First-principles data

When Cs2HgO2 [I4/mmm] is calculated with HSE, the calculated least direct gap is 3.59 eV.

We ran HSE on CuTe2Cl [P2_1/c] and found that its calculated least direct gap is 1.58 eV.